Relaxed structures from a DFT study of the etch step CH3Cl(g) → CH3 (on 3 Ni) + Cl (on 3 Ni) (CH3Cl breaking its C-Cl bond) on bare Ni(111)

They can include metastable forms and reference structures, such as a clean host or a free molecule. Learned potentials proposed many of the starting structures, and made any amorphous part.

A slab (CClH3Ni64, net moment 50.4 μB), relaxed in r2SCAN+rVV10 with the first 32 atoms held:
69
Lattice="9.8011 0 0 -4.9006 8.488 0 0 0 22.5" pbc="T T F"
Ni 0 1.415 6
Ni 2.45 1.415 6
Ni 4.901 1.415 6
Ni 7.351 1.415 6
Ni -1.225 3.537 6
Ni 1.225 3.537 6
Ni 3.675 3.537 6
Ni 6.126 3.537 6
Ni -2.45 5.659 6
Ni 0 5.659 6
Ni 2.45 5.659 6
Ni 4.901 5.659 6
Ni -3.675 7.781 6
Ni -1.225 7.781 6
Ni 1.225 7.781 6
Ni 3.675 7.781 6
Ni 1.225 0.707 8.001
Ni 3.675 0.707 8.001
Ni 6.126 0.707 8.001
Ni 8.576 0.707 8.001
Ni 0 2.829 8.001
Ni 2.45 2.829 8.001
Ni 4.901 2.829 8.001
Ni 7.351 2.829 8.001
Ni -1.225 4.951 8.001
Ni 1.225 4.951 8.001
Ni 3.675 4.951 8.001
Ni 6.126 4.951 8.001
Ni -2.45 7.073 8.001
Ni 0 7.073 8.001
Ni 2.45 7.073 8.001
Ni 4.901 7.073 8.001
Ni -1.219 2.118 9.99
Ni 1.233 2.119 9.989
Ni 3.68 2.119 9.988
Ni 6.132 2.118 9.99
Ni -2.444 4.24 9.992
Ni 0.008 4.242 9.991
Ni 4.905 4.242 9.991
Ni 2.457 4.25 10.014
Ni -3.671 6.363 9.99
Ni -1.217 6.363 9.989
Ni 1.241 6.357 10.013
Ni 3.673 6.358 10.014
Ni -4.894 8.483 9.987
Ni -2.444 8.484 9.99
Ni 0.005 8.483 9.986
Ni 2.457 8.483 9.986
Ni 0.007 1.41 11.976
Ni 2.458 1.408 11.975
Ni 4.908 1.41 11.975
Ni 7.358 1.415 11.972
Ni -1.221 3.53 11.975
Ni 1.222 3.515 11.966
Ni 3.694 3.515 11.964
Ni 6.136 3.53 11.975
Ni -2.443 5.654 11.977
Ni -0.01 5.654 11.967
Ni 4.925 5.654 11.969
Ni -3.667 7.777 11.974
Ni -1.219 7.777 11.974
Ni 1.224 7.795 11.955
Ni 3.691 7.795 11.956
Ni 2.457 5.656 12.095
Cl 2.478 5.502 14.454
H 1.372 7.567 14.785
H 3.155 7.737 14.852
C 2.299 7.148 15.171
H 2.27 7.019 16.249

A slab (CClH3Ni64, net moment 50.4 μB), relaxed in r2SCAN+rVV10 with the first 32 atoms held:
69
Lattice="9.8011 0 0 -4.9006 8.488 0 0 0 22.5" pbc="T T F"
Ni 0 1.415 6
Ni 2.45 1.415 6
Ni 4.901 1.415 6
Ni 7.351 1.415 6
Ni -1.225 3.537 6
Ni 1.225 3.537 6
Ni 3.675 3.537 6
Ni 6.126 3.537 6
Ni -2.45 5.659 6
Ni 0 5.659 6
Ni 2.45 5.659 6
Ni 4.901 5.659 6
Ni -3.675 7.781 6
Ni -1.225 7.781 6
Ni 1.225 7.781 6
Ni 3.675 7.781 6
Ni 1.225 0.707 8.001
Ni 3.675 0.707 8.001
Ni 6.126 0.707 8.001
Ni 8.576 0.707 8.001
Ni 0 2.829 8.001
Ni 2.45 2.829 8.001
Ni 4.901 2.829 8.001
Ni 7.351 2.829 8.001
Ni -1.225 4.951 8.001
Ni 1.225 4.951 8.001
Ni 3.675 4.951 8.001
Ni 6.126 4.951 8.001
Ni -2.45 7.073 8.001
Ni 0 7.073 8.001
Ni 2.45 7.073 8.001
Ni 4.901 7.073 8.001
Ni -1.217 2.119 9.989
Ni 1.23 2.12 9.99
Ni 3.682 2.119 9.992
Ni 6.132 2.118 9.992
Ni -2.442 4.241 9.99
Ni 2.455 4.241 9.991
Ni 4.907 4.24 9.991
Ni 0.007 4.25 10.015
Ni -3.668 6.364 9.985
Ni -1.209 6.357 10.013
Ni 1.224 6.357 10.014
Ni 3.681 6.364 9.987
Ni -4.895 8.485 9.989
Ni -2.445 8.483 9.986
Ni 0.007 8.483 9.991
Ni 2.456 8.483 9.991
Ni 0.008 1.409 11.974
Ni 2.458 1.41 11.977
Ni 4.908 1.414 11.976
Ni 7.359 1.411 11.979
Ni -1.229 3.518 11.966
Ni 1.244 3.518 11.967
Ni 3.687 3.531 11.978
Ni 6.131 3.531 11.977
Ni -2.462 5.653 11.957
Ni 2.48 5.652 11.963
Ni 4.909 5.655 11.975
Ni -3.669 7.778 11.971
Ni -1.227 7.795 11.958
Ni 1.24 7.793 11.97
Ni 3.685 7.777 11.974
Ni 0.005 5.657 12.093
Cl 0.151 5.628 14.456
H -1.782 6.955 14.776
H -2.139 5.201 14.871
C -1.462 5.996 15.175
H -1.325 6.026 16.252

A slab (CClH3Ni64, net moment 50.4 μB), relaxed in r2SCAN+rVV10 with the first 32 atoms held:
69
Lattice="9.8011 0 0 -4.9006 8.488 0 0 0 22.5" pbc="T T F"
Ni 0 1.415 6
Ni 2.45 1.415 6
Ni 4.901 1.415 6
Ni 7.351 1.415 6
Ni -1.225 3.537 6
Ni 1.225 3.537 6
Ni 3.675 3.537 6
Ni 6.126 3.537 6
Ni -2.45 5.659 6
Ni 0 5.659 6
Ni 2.45 5.659 6
Ni 4.901 5.659 6
Ni -3.675 7.781 6
Ni -1.225 7.781 6
Ni 1.225 7.781 6
Ni 3.675 7.781 6
Ni 1.225 0.707 8.001
Ni 3.675 0.707 8.001
Ni 6.126 0.707 8.001
Ni 8.576 0.707 8.001
Ni 0 2.829 8.001
Ni 2.45 2.829 8.001
Ni 4.901 2.829 8.001
Ni 7.351 2.829 8.001
Ni -1.225 4.951 8.001
Ni 1.225 4.951 8.001
Ni 3.675 4.951 8.001
Ni 6.126 4.951 8.001
Ni -2.45 7.073 8.001
Ni 0 7.073 8.001
Ni 2.45 7.073 8.001
Ni 4.901 7.073 8.001
Ni -1.221 2.119 9.989
Ni 1.231 2.118 9.99
Ni 3.682 2.118 9.991
Ni 6.134 2.119 9.989
Ni 0.005 4.241 9.991
Ni 2.457 4.24 9.992
Ni 4.909 4.241 9.992
Ni -2.444 4.25 10.014
Ni -3.659 6.357 10.014
Ni -1.228 6.358 10.013
Ni 1.23 6.363 9.99
Ni 3.684 6.363 9.99
Ni -4.895 8.483 9.986
Ni -2.444 8.484 9.986
Ni 0.007 8.483 9.986
Ni 2.457 8.484 9.99
Ni 0.009 1.409 11.975
Ni 2.458 1.414 11.972
Ni 4.908 1.41 11.976
Ni 7.359 1.407 11.976
Ni -1.206 3.515 11.965
Ni 1.236 3.53 11.976
Ni 3.681 3.53 11.976
Ni 6.123 3.515 11.966
Ni 0.026 5.653 11.968
Ni 2.459 5.654 11.978
Ni 4.892 5.654 11.969
Ni -3.676 7.793 11.956
Ni -1.209 7.795 11.956
Ni 1.234 7.777 11.975
Ni 3.682 7.777 11.974
Ni -2.441 5.655 12.094
Cl -2.443 5.513 14.455
H -1.422 7.626 14.769
H -3.212 7.718 14.84
C -2.33 7.17 15.16
H -2.292 7.051 16.239
